Simulation summary

Formula  System  Theory  Remark  Result
a-Al$_2$O$_3$-coated a-In$_3$GaZn$_2$O$_8$  O vacancy (charge +2; 5.2 Å into the amorphous Al2O3 from the interface; nearest its centre are O at 1.6 Å, Al at 2.0 Å and Al at 2.1 Å) in a stack  PBEsol on HSE06 geometries  atoms' shifts narrowly missed their lab check; one small model of the interface; includes a wider rearrangement of the stack  defect-induced O 1s core-level binding-energy shift without final-state effects, for an individual atom 3.3 Å from the defect centre 0.55 eV; initial-state ΔBE(Al 2p) due to the defect (single atom, lower ΔBE of 2 site types 3.4 Å from defect center) 0.46 eV; defect-induced initial-state Al 2p binding-energy shift for one atom 3.4 Å from the defect center (higher-valued of 2 site types at that distance) 0.53 eV; defect-induced O 1s core-level binding-energy shift without final-state effects, for an individual atom 3.8 Å from the defect centre 0.80 eV
H$_3$PO$_4$-mediated Ge–Si bond hydrolysis in Ge(SiH$_3$)$_2$(OH)–SiH$_3$ (SiGe cluster model) in water  extra explicit H2O: 3, etchant: 1 mol/L, pathway: direct, no adduct  r²SCAN-D4/SMD//B3LYP-D4  this method missed its lab check  ΔG$_{RC}$ relative to isolated reactants (T = 25 °C) 14.2 kJ mol⁻¹; free energy of activation for Ge–O bond formation with Ge–Si bond cleavage and 2 hydrogen transfers at 25 °C, measured from the isolated reactants 160.1 kJ mol⁻¹; Gibbs energy ΔG of the post-reactive complex relative to the reactants at infinite separation (25 °C) 4.6 kJ mol⁻¹
ZnO (wurtzite), Li content 16.7% and Ga content 16.7% of cation sites  fully relaxed, single Zn$_{32}$Li$_8$Ga$_8$O$_{48}$ SQS  r²SCAN  not checked against measurements  stiffened longitudinal acoustic velocity along c 6.14 km/s
a-In-Zn-O (cation ratio In:Zn = 5:1)  nearest metal to an H on metal at interstitial H (charge -1)  HSE06 on r²SCAN geometries  such values missed their lab check, which had only other elements; a learned potential made the glass; some sites aren't minima in HSE06; some sites include a lasting rearrangement of the glass; most sites probably have a lower form  average absolute ¹¹⁵In quadrupole coupling constant C_Q over 25 sites occupied by In 245 MHz; ¹¹⁵In C_Q magnitude (min. of 25 In sites) 82 MHz; upper end of the range of ¹¹⁵In C_Q magnitudes at 25 indium sites 502 MHz; 1σ variation over 25 In sites in the unsigned ¹¹⁵In NMR quadrupolar coupling C_Q 95 MHz; average absolute quadrupolar coupling constant C_Q of In-115, 6 sites bonded to 4 O and 1 H 234 MHz; average absolute quadrupolar coupling constant C_Q of In-115, 18 sites bonded to 5 O and 1 H 235 MHz